Simulation summary

Pt5Ni7 (C2/m) | GGA-PBEsol | bulk elastic modulus: 247 GPa
Ga6P5As (C2) | r2SCAN meta-GGA | bulk elastic modulus: 85 GPa
HfTi2Cu3Ga3 (Amm2) | PET-OMat-S (machine-learned potential) | bulk elastic modulus: 123 GPa
Zn3Al4Ga (R-3m) | r2SCAN meta-GGA | bulk elastic modulus: 85 GPa
YSc3Si6Ge6 (Cm) | r2SCAN meta-GGA | bulk elastic modulus: 90 GPa
Y2SnC (R-3m) | GGA-PBEsol | bulk elastic modulus: 83 GPa
Ta3NbSe3S3 (Pm) | r2SCAN meta-GGA | bulk elastic modulus: 77 GPa
Co3PtPd (R3m) | EAM (force field) | bulk elastic modulus: 195 GPa
MnRh3Ga2 (P-3m1) | SevenNet-0 (machine-learned potential) | bulk elastic modulus: 178 GPa
BaSeS (Cc) | optB88-vdW | bulk elastic modulus: 35 GPa
CsCuAs (C2/m) | GGA-PBEsol | bulk elastic modulus: 23 GPa
TiTa6W5 (Immm) | EAM (force field) | bulk elastic modulus: 216 GPa
TaRuRh2 (Cmcm) | MACE-MPA-0 (machine-learned potential) | bulk elastic modulus: 299 GPa
Cu4ZnHgSn2Se6Te2 (Cm) | SevenNet-0 (machine-learned potential) | bulk elastic modulus: 48 GPa
HfH2S2 (C2/m) | r2SCAN+D3(BJ) | bulk elastic modulus: 20 GPa
ordered Si1.5Ge0.5C (Cmc21) | GGA-PBEsol | bulk elastic modulus: 157 GPa
CaTi2In3Ga (Fmm2) | r2SCAN meta-GGA | bulk elastic modulus: 78 GPa
Sc4As3Se (Pm-3m) | MACE-MPA-0 (machine-learned potential) | bulk elastic modulus: 84 GPa
LaIr2SnSb (P4/nmm) | GGA-PBEsol | bulk elastic modulus: 145 GPa
Zr4WZn3 (P4/mmm) | GGA-PBEsol | bulk elastic modulus: 126 GPa
CsRbAgP (Ama2) | r2SCAN meta-GGA | bulk elastic modulus: 21 GPa
Au3Ag7 (C2/m) | EAM (force field) | bulk elastic modulus: 117 GPa
AlGa3S4Se2 (Cm) | r2SCAN meta-GGA | bulk elastic modulus: 32 GPa
Ti2NbVPt12 (I4/mmm) | MACE-MPA-0 (machine-learned potential) | bulk elastic modulus: 250 GPa